ωB97M-V/C-PCM//B3LYP-D4 with no outer waters and a literature proton hydration energy run on reaction [Au(OH)(H2O)](aq) ⇌ [Au(OH)2]⁻(aq) + H⁺(aq) (remark: the same calculation in ωB97M-V/SMD missed its lab check) finished: pKa at 25 °C = 6.9
PBEsol ΔSCF on r2SCAN+rVV10 geometries run on pristine Mo(110), Cl atom (bonded to Si; one of 2 alike) of intact adsorbed Si2Cl6, at a coverage of 0.89/nm² (remark: not checked against measurements; at best metastable, as a reacted form is lower; a charge-transfer final state, so the main line may lie higher) finished: core-level Cl 2p3/2 binding-energy shift (relative to Cl bonded to Si in gaseous Si2Cl6, after adding the adsorbate-free surface's work function) = -1.28 eV
LAK on r2SCAN geometries run on amorphous Ga-Zn oxide (Ga:Zn = 1:5), O atom (neighbours Ga at 1.85 Å (which has 3 O), Ga at 1.88 Å (4 O), Zn at 1.93 Å (4 O); 3.45 Å from the defect) at an O vacancy (charge +1; the missing O was bonded to 1 Ga and 2 Zn; nearest metals Ga at 1.8 Å, Zn at 2.0 Å, Zn at 2.7 Å, Zn at 2.8 Å and Zn at 2.8 Å) (remark: not checked against measurements; a learned potential made the glass; this form is never the stable one in HSE06) finished: isotropic ¹⁷O hyperfine coupling = -41.4 MHz, principal ¹⁷O hyperfine value (smallest in size) = -31.8 MHz, principal ¹⁷O hyperfine value (middle in size) = -32.0 MHz, principal ¹⁷O hyperfine value (largest in size) = -60.2 MHz
HSE06 on r2SCAN geometries run on amorphous multicomponent oxide with In, Ga and Zn cations in a mole ratio of 1:4:1, Ga atom (bonded to 4 O; to 5 O without the defect; 2.05 Å from the defect) at an O vacancy (charge +2; the missing O was bonded to 3 Ga; nearest metals Ga at 2.0 Å, Ga at 2.1 Å, Ga at 2.2 Å, Ga at 2.9 Å and Ga at 3.5 Å) (remark: such values missed their lab check; a learned potential made the glass; includes a lasting rearrangement of the glass; the sign means little, as η is near 1) finished: quadrupole coupling C_Q of ⁷¹Ga = 20.5 MHz
rev-vdW-DF2 run on CF3/C54-TiSi2(001) adsorption system with a bare substrate, molecular adsorption, coverage 0.64 nm⁻² (remark: the thin slab distorts; the surface is metastable, as it has a lower form) finished: shortest bond from adsorbate F to surface Ti = 2.27 Å
ωB97X-D3(BJ) run on gaseous NbCl5(PH3), name: pentachloro(phosphine)niobium finished: Hirshfeld charge on the Nb atom = 0.66 e, least positive Hirshfeld charge on one Cl atom = -0.19 e, most positive Hirshfeld charge on one Cl atom = -0.14 e, Hirshfeld charge on the phosphine ligand = 0.23 e
DFT (r2SCAN) run on polar orthorhombic (Pca21) HfO2 with Zr on 50% of the cation sites, fully relaxed (zero stress), one Hf16Zr16O64 SQS realization, single ferroelectric domain, Voigt axes 1 ∥ long lattice vector and 3 ∥ P counted from fluorite (remark: not checked against measurements) finished: piezoelectric constant e33 = -1.37 C/m², piezoelectric constant e31 = -1.87 C/m², piezoelectric constant e32 = -1.66 C/m², piezoelectric constant e15 = -0.30 C/m², piezoelectric constant e24 = 0.68 C/m²
ωB97M-V without VV10//ωB97X-D3(BJ) run on gaseous Al(CF3)Cl, name: chloro(trifluoromethyl)aluminium finished: dipole moment = 2.49 D
DFT (r2SCAN) run on amorphous multicomponent oxide with In, Ga and Zn cations in a mole ratio of 1:3:2, Zn atom (bonded to 4 O; 3.87 Å from the defect) at interstitial H (charge -1; as a hydroxyl; nearest metals Ga at 2.4 Å, Ga at 2.4 Å, In at 2.6 Å, In at 2.6 Å and Ga at 3.0 Å) (remark: such values missed their lab check; a learned potential made the glass; it may ionize in a larger cell; metals trap two of the electrons, and in HSE06 such forms are almost never as stable as charge +1) finished: quadrupole coupling C_Q of ⁶⁷Zn = -23.0 MHz, field-gradient asymmetry η = 0.47
DFT (PBEsol) run on Zn-Si co-doped wurtzite AlN with 8.33% Zn and 8.33% Si on the cation sites, (0001) film, biaxial strain ε = +2%, one Al40Zn4Si4N48 quasirandom cell, no domain walls (remark: not checked against measurements) finished: piezoelectric constant e33 = 1.90 C/m², piezoelectric constant e31 = -0.49 C/m², piezoelectric constant e15 = -0.21 C/m², piezoelectric constant e31,f of a clamped film = -1.16 C/m²
r2SCAN+rVV10 run on wurtzite GaN with Mg on 6.25% of the cation sites and compensating vacancies on 2.08% of the N sites, fully relaxed, one Ga45Mg3N47 SQS, lowest unconstrained polarization switching pathway found for 48 f.u. finished: volume per cation site (at the transition state) = 23.49 Å³, c/a ratio (at the transition state) = 1.640, computed band gap (at the transition state) = 1.23 eV
harmonic transition-state theory on r2SCAN+rVV10//rev-vdW-DF2 run on the reaction CH2* → CH* + H* on Ni(111) (remark: the same calculation in rev-vdW-DF2 missed its lab check on barriers) finished: log10 of the forward rate constant in s⁻¹ (200 °C) = 10.0, log10 of the forward rate constant in s⁻¹ (300 °C) = 10.6, log10 of the forward rate constant in s⁻¹ (400 °C) = 11.0, log10 of the backward rate constant in s⁻¹ (300 °C, per site at unit coverages) = 7.9
rev-vdW-DF2//r2SCAN+rVV10 run on amorphous SiO2 (4.1 OH/nm²), etch step (*O)3Si(OH) + HCl(g) + H2O(g) → (*O)3SiCl + H2O(g) + H2O(g) (HCl replacing OH, with H2O as the proton's relay), site with one Si atom initially bonded to four O atoms (1.59, 1.61, 1.64, 1.65 Å), 1.45 nm² surface cell (remark: r2SCAN+rVV10 missed its lab check on barriers; a higher saddle may lie on the way; one patch of a glass that a learned potential made; one site of one small amorphous model; the saddle covers only a later part of the step; the surface is metastable, as it has a lower form) finished: activation barrier (from the adsorbed state) = 1.11 eV, transition-state energy (relative to the separated reactants) = -0.02 eV, overall barrier (largest rise from any state to a later one, desorption included) = 1.64 eV
r2SCAN+rVV10 run on gaseous tris(dimethylamido)bismuth (Bi(NMe2)3), Bi atom (bonded to 3 N), gas phase, single molecule finished: bond length Bi-N = 2.15 Å
scalar-relativistic CCSD(T) run on an isolated pair of neutral O and Au atoms, lowest electronic state found, classical scattering by the repulsive part of the potential, by centre-of-mass energy (remark: not checked against measurements) finished: momentum-transfer cross section (at 100 eV) = 3.01 Å², momentum-transfer cross section (at 300 eV) = 1.85 Å², momentum-transfer cross section (at 1000 eV) = 0.973 Å², momentum-transfer cross section (at 3000 eV) = 0.473 Å²
hybrid DFT (HSE06) run on V_Si near the interface of a pseudomorphic Si0.75Ge0.25 epilayer on Si(001), 7.5 Å into the Si from interface 1, Si coordination 4 (remark: one site in one model; one charge is only metastable; this method missed its lab check) finished: vertical level above valence band of Si0.75Ge0.25 (charge +2 to +1) = -0.07 eV, relaxation energy after the vertical transition (charge +2 to +1) = 0.11 eV, mass-weighted displacement ΔQ between the charge states (+2/+1) = 4.0 amu^½ Å
ωB97M-V//PBE0-D3(BJ) run on gas-phase reaction InBr3(NH2Me) → InBr3 + MeNH2 (remark: this method missed its lab check) finished: bond dissociation enthalpy at 298 K = 128.1 kJ/mol, Gibbs energy of reaction at 298 K and 1 bar = 83 kJ/mol, Gibbs energy of reaction at 500 K and 1 bar = 51 kJ/mol, Gibbs energy of reaction at 700 K and 1 bar = 19 kJ/mol
hybrid DFT (HSE06) run on zinc-blende SiGe, nitrogen incorporated on the silicon sublattice (NSi), an ordered alloy, charge 0, spin 1/2, about Td symmetry, nucleus: N with 4 Ge at 2.11 to 2.13 Å, part of the defect, 2.11 Å from the atom with the most spin finished: isotropic ¹⁴N hyperfine coupling a = 221 MHz, axial ¹⁴N hyperfine coupling b (A∥ = a + 2b) = 0.00 MHz, quadrupole coupling eQVzz/h of ¹⁴N = 0.00 MHz, net spin on the atom (in its Voronoi cell) = 0.078 electrons, net s spin on the atom (in its PAW sphere) = 0.066 electrons, net p spin on the atom (in its PAW sphere) = -0.013 electrons
optB88-vdW//rev-vdW-DF2 run on reaction Ru(tmm)(CO)3* + O* → Ru(CH2C(CH)CH2)(CO)3* + OH* on Ru(10-11), tmm: trimethylenemethane (remark: the same calculation in rev-vdW-DF2 missed its lab check) finished: activation barrier from the separately adsorbed reactants = 1.43 eV
ωB97M-V/SMD//B3LYP-D4 run on third intermediate in the aqueous cleavage of the Si-Ge bond of SiH(GeH3)F-GeH3 (a cluster model of SiGe) by F⁻, 3 further explicit waters, etchant at 1 mol/L, associative path; at this point: with the bond broken and a new group on the center finished: intrinsic atomic orbital charge on the central Si = 1.35 e, intrinsic atomic orbital charge on the leaving Ge = -0.39 e, Si-O Wiberg bond order (new bond) = 0.35
transition-state theory on HSE06-D3(BJ)//r2SCAN+rVV10 run on clean GaAs(111)A-2×2, reaction CBr4(g) → CBr3* + Br* (dissociative adsorption; CBr3 goes to the As atom and Br to the Ga atom) at two bonded surface atoms (bare Ga and bare As), 1.66 nm² cell (remark: r2SCAN+rVV10 missed its lab check on barriers; its electronic state is in doubt) finished: log10 of the rate of crossing the barrier in s⁻¹ (from the gas at 1 Torr, per free site, 400 °C) = 3.2, log10 of the rate of crossing the barrier in s⁻¹ (from the gas at 1 Torr, per free site, 550 °C) = 3.0, log10 of the rate of crossing the barrier in s⁻¹ (from the gas at 1 Torr, per free site, 700 °C) = 2.9, log10 of the rate constant of crossing the barrier in s⁻¹ (from the adsorbed state, 400 °C) = 9.1, log10 of the rate constant of crossing the barrier in s⁻¹ (from the adsorbed state, 550 °C) = 9.8, log10 of the rate constant of crossing the barrier in s⁻¹ (from the adsorbed state, 700 °C) = 10.3
rev-vdW-DF2 run on CO adsorbate layer on Si-terminated IrSi(011), indexed with b < a < c, supercell area of 1.57 nm² (remark: the surface itself rearranges; at best metastable in rev-vdW-DF2; a forced packing, past saturation) finished: work function (15.3 per nm²) = 5.26 eV, mean Bader charge per adsorbate (15.3 per nm²) = -0.47 e
PBEsol ΔSCF on r2SCAN+rVV10 geometries run on bare hexagonal La2O3(0001), surface O atom (bonded to 3 La; level with the surface's top heavy atom; one of 9 alike) (remark: its lab check passed, but had no case like this; the substrate's O line converged slowly; a little less sure, as it converged slowly) finished: core-level O 1s binding-energy shift (relative to the substrate's own line) = -0.06 eV
DFT (r2SCAN) run on amorphous In-Ga-Zn oxide (In:Ga:Zn = 5:1:6), In atom (with a share of the trapped electrons; neighbours O at 2.07, 2.11, 2.16 and 2.29 Å; nearest metal Zn at 2.69 Å; 2.02 Å from the defect) at an O vacancy (charge 0; the missing O was bonded to 2 In and 2 Zn; nearest metals Zn at 1.7 Å, In at 1.8 Å, In at 2.0 Å, Zn at 2.4 Å and Zn at 3.1 Å) (remark: not checked against measurements; a learned potential made the glass; with the core hole its sign may differ) finished: initial-state In 1s binding-energy shift (relative to its element's mean in the defect-free film) = 0.60 eV, initial-state In 1s binding-energy shift (relative to the same atom without the defect) = 0.28 eV
RPBE + defect scattering theory run on Al2Ca [Fd-3m], aluminum antisite on the calcium site (AlCa) (remark: not checked against measurements) finished: residual resistivity in the dilute limit = 5.96 μΩ cm per at.%
HSE06 on r2SCAN+rVV10 geometries run on polar orthorhombic (Pca21) HfO2 with Lu on 6.25% of the cation sites and Nb on 6.25% of the cation sites, 0 GPa, one Hf28Lu2Nb2O64 quasirandom supercell, spatially uniform +P to −P switching, tetragonal pathway finished: computed band gap (at the transition state) = 4.83 eV
r2SCAN+rVV10 run on bare TiN(100), reaction Hthd → thd* + H* (by O-H scission, with the H going to the surface's N; Hthd = 2,2,6,6-tetramethyl-3,5-heptanedione (enol)), 1.78 nm² cell (remark: not checked against measurements) finished: reaction energy (from the separated reactants to the adsorbed products) = -2.04 eV
LAK on r2SCAN geometries run on amorphous multicomponent oxide with In, Ga and Zn cations in a mole ratio of 1:2:1, Ga atom (bonded to 4 O; to 5 O without the defect; 2.94 Å from the defect) at interstitial H (charge +1; as a hydroxyl; nearest metals Zn at 2.4 Å, In at 2.6 Å, In at 2.6 Å, Ga at 2.9 Å and Ga at 3.0 Å) (remark: such values missed their lab check; a learned potential made the glass) finished: quadrupole coupling C_Q of ⁷¹Ga = 6.0 MHz
HSE06 ΔSCF on r2SCAN+rVV10 geometries run on β-Si3N4(0001) with 6.0 F and 6.0 NH per nm², C atom (in CH3; bonded to 3 H, and to Si of the surface) of reacted AlMe3 (split into C2H6AlF (with F from the slab, with no bond to the surface) and CH3 (on Si)), at a coverage of 0.67/nm² (remark: not checked against measurements; other products may be lower) finished: core-level C 1s binding-energy shift (relative to C bonded to 3 H and Al in gaseous AlMe3) = 0.39 eV
RPBE on rescaled r2SCAN geometries run on Al [Fm-3m], nitrogen in an interstitial position (N(i)), 1 bar N2 atmosphere, in the absence of compound formation (remark: the same calculation in r2SCAN missed its lab check on heats of solution) finished: log10 of the solubility in N atoms per host atom (800 °C) = -2.7
transition-state theory on HSE06-D3(BJ)//r2SCAN+rVV10 run on hydroxylated monoclinic HfO2(-111) with 2.3 terminal and 2.3 bridging OH/nm², reaction O-Hf(C5H5)(NMe2)2* + O3 → O-Hf(C5H5)(NMe2)(NMeCH2-OOOH)* (oxidant's insertion; following O-H* + HfCp(NMe2)3 → O-Hf(C5H5)(NMe2)2* + HNMe2; the grafted Hf is bonded to two O of the surface), 1.31 nm² supercell (remark: not checked against measurements; a barrierless path may exist; a higher saddle may lie on the way; one determinant describes ozone poorly) finished: log10 of the rate of crossing the barrier in s⁻¹ (from the gas at 1 Torr, per free site, 300 °C) = 1.7, log10 of the rate of crossing the barrier in s⁻¹ (from the gas at 1 Torr, per free site, 400 °C) = 1.9
PBE0-D3(BJ)/SMD//B3LYP-D4 with no outer waters run on the aqueous conversion of [Hg(NH3)3(H2O)2]²⁺ (trigonal bipyramidal, singlet) to [Hg(NH3)3]²⁺ (T-shaped, singlet), balanced by liquid water (remark: not checked against measurements) finished: standard Gibbs energy change at 25 °C = -10.1 kJ/mol